Task: estimate the r²SCAN result for Fe3GaAl2 (Pmmm).
Answer: shear modulus 83.0 GPa, Young's modulus 207 GPa, Poisson ratio 0.25, density 6.38 g/cm³, hydrostatic bulk modulus 136 GPa and universal anisotropy index 0.32

Task: estimate the r2SCAN shifted to the HSE06 gap + spin-orbit coupling result for Cs₂H₂Po (C2/c).
Answer: refractive index at 589 nm (at 25° from c) 2.18, refractive index at 589 nm (along b) 2.23 and refractive index at 589 nm (at 46° from a) 2.23

Task: estimate the r²SCAN result for Hf4Ir3Zn (I4/mmm).
Answer: colour CIELAB (L*) 73, colour CIELAB (a*) 7, colour CIELAB (b*) 6 and colour CIELAB (C*) 10

Task: estimate the r²SCAN result for Eu₆TeO₁₂ (R3̄).
Answer: elastic constant (C11) 232 GPa, elastic constant (C12) 108 GPa, elastic constant (C13) 83.8 GPa, elastic constant (C33) 240 GPa, elastic constant (C44) 62.8 GPa and elastic constant (C14) -0.6 GPa

Q: What does r2SCAN shifted to the HSE06 gap give for Er(IO₃)₃ (P2₁/c)?
A: The refractive index at long wavelengths is 1.99, the electronic permittivity is 3.97, the refractive index at 589 nm is 2.04, the birefringence at long wavelengths is 0.098, the birefringence at 589 nm is 0.108 and the Abbe number is 29.

Q: What does r²SCAN give for FrK₂Yb(PO₄)₂ (P3̄m1)?
A: The other spins edge below the valence band top is 0.16 eV and the other spins edge above the conduction band bottom is 4.59 eV.

Q: What does r2SCAN+rVV10 give for K2Na2HgAs2 (R-3m)?
A: The volume is 32.7 Å³ per atom.

Task: estimate the r²SCAN result for Ca₂Pt₂GaGe₃ (Cm).
Answer: formation energy -0.76 eV per atom

Q: What does r2SCAN+rVV10 shifted to the HSE06 gap give for C₈H₁₀BaN₄O₈ (P1̄)?
A: The onset of direct absorption at 1 per μm is 4.79 eV, the calculated onset above band gap is 0.01 eV, the onset of direct absorption at 10 per μm is 4.82 eV, the direct absorption at 589 nm is 0.00 per μm and the efficiency of an ideal solar cell 0.5 μm thick by direct absorption is 0.0 %.

Task: estimate the HSE06 result for Pb3Po2I2 (C2/m).
Answer: calculated least direct gap 1.27 eV, calculated band gap with spin-orbit coupling 0.07 eV and calculated least direct gap with spin-orbit coupling 0.16 eV

Task: estimate the r2SCAN+rVV10 result for C₂H₈Br₃CdN (P2₁/c).
Answer: bulk over shear modulus 2.53, longitudinal sound speed 2.64 km/s, transverse sound speed 1.35 km/s, mean sound speed 1.51 km/s, Debye temperature 188 K and minimum lattice thermal conductivity 0.52 W/(m K)

Task: estimate the r²SCAN result for La₂PdPt (R3̄m).
Answer: nearest neighbours (La–Pt) 2.99 Å and nearest neighbours (La–Pd) 3.03 Å